| Compound | System | Theory | Remark | Result |
|---|---|---|---|---|
| fluorine–lanthanum neutral-atom pair in isolation | lowest-lying state found, classical elastic scattering, repulsive part of the interaction, vs. relative kinetic energy | scalar-relativistic r²SCAN | not checked against measurements | momentum-transfer cross section at 100 eV 3.11 Å²; momentum-transfer cross section at 300 eV 1.98 Å²; momentum-transfer cross section at 1000 eV 0.994 Å² |
| an isolated pair of neutral P and Nb atoms | lowest electronic state found, classical scattering by the repulsive part of the potential, by centre-of-mass energy | scalar-relativistic PBE0 | not checked against measurements | momentum-transfer cross section at 100 eV 3.84 Å²; momentum-transfer cross section at 300 eV 2.32 Å²; momentum-transfer cross section at 1000 eV 1.13 Å²; momentum-transfer cross section at 3000 eV 0.541 Å² |
| oxygen–silver neutral-atom pair in isolation | lowest-lying state found, classical elastic scattering, repulsive part of the interaction, vs. relative kinetic energy | scalar-relativistic LDA | not checked against measurements | momentum-transfer cross section at 100 eV 2.72 Å²; momentum-transfer cross section at 300 eV 1.63 Å²; momentum-transfer cross section at 1000 eV 0.837 Å²; momentum-transfer cross section at 3000 eV 0.384 Å² |
| selenium–zirconium neutral-atom pair in isolation | lowest-lying state found, classical elastic scattering, repulsive part of the interaction, vs. relative kinetic energy | scalar-relativistic PBE0 | not checked against measurements | momentum-transfer cross section at 100 eV 4.66 Å²; momentum-transfer cross section at 300 eV 2.86 Å²; momentum-transfer cross section at 1000 eV 1.50 Å²; momentum-transfer cross section at 3000 eV 0.802 Å² |